Computed values

| crystal | space group | method | result |
|---|---|---|---|
| tetragonal GaPd9Nb2 | P4/mmm, No. 123 | DFT (r2SCAN) | L* value 84; CIELAB a* -1; CIELAB b* 2; C* 3 |
| Y5RhIn2 | Pbam | DFT (r2SCAN) | number of electrons in occupied 4d states per Y atom 1.9; Y 4d-band center vs. E_F (occupied states) -1.60 eV; number of electrons in occupied 4d states per Rh atom 8.4; Rh 4d-band center vs. E_F (occupied states) -2.69 eV; number of electrons in occupied 5s states per In atom 1.2; In 5s-band center vs. E_F (occupied states) -5.65 eV |
| SrAl2Si2 | P63/mmc | DFT (r2SCAN) | volume-normalised absorption cross-section of a small spherical particle in water over 400–700 nm 5.7 μm²/μm³; volume-normalised absorption cross-section of a small spherical particle in water over 700–1350 nm 1.8 μm²/μm³ |
| orthorhombic MoTa2 | Cmcm, No. 63 | DFT (r2SCAN) | plasma frequency ω_p 6.51 eV; Fermi velocity v_F (rms) 6.08 ×10⁵ m/s; ρ_0 × λ 7.51 ×10⁻¹⁶ Ω m²; ω_p,min 5.31 eV; maximum Drude plasma frequency 7.59 eV; resistivity × MFP along the best axis 5.57 ×10⁻¹⁶ Ω m² |